Simulation summary

orthorhombic Cd1 Mg1 O3 Zn1(100) surface (space group Imm2), 5.0 Å slab
functional: PBEsol
surface energy: 1.10 J/m2

trigonal Al3 Cu1 Pt1(11-20) surface (space group P3m1), 8.5 Å slab
functional: LDA
remark: doubtful: it includes the strain energy of another functional's geometry
surface energy: 1.60 J/m2

trigonal Bi2 Ca1 Mg2(0001) surface (space group P-3m1), 7.6 Å slab
functional: WC
remark: doubtful: it includes the strain energy of another functional's geometry
surface energy: 0.56 J/m2

PbCdTe2 (space group R-3m), (10-10) surface, 3.9 Å film
functional: PBE
surface energy: 0.28 J/m2

rutile (TiO<sub>2</sub>), (100) face, 4.6 Å slab
functional: PBE
surface energy: 0.55 J/m2
measured: TiO2 (rutile, P42/mnm): mean surface energy = 2.2 J/m² (anhydrous surface)

orthorhombic O4 Ti1 V1(010) surface (space group Cmmm), 13.2 Å slab
functional: SevenNet-l3i5 (machine-learned potential)
surface energy: 0.40 J/m2

orthorhombic Al3 Co1 Rh1 Ru1(010) surface (space group Amm2), 4.1 Å slab
functional: LDA
remark: doubtful: it includes the strain energy of another functional's geometry
surface energy: 2.66 J/m2

monoclinic Al1 N6 Sc5(100) surface (space group C2/m), 9.4 Å slab
functional: PET-OMAD-S+D3(BJ) (machine-learned potential)
surface energy: 3.45 J/m2